Computed values

Ag3Au3O4 [R-3m, rhombohedral], ε_[0001] = +1.2%, uniaxial by r2SCAN → V/N 16.7 Å^3/atom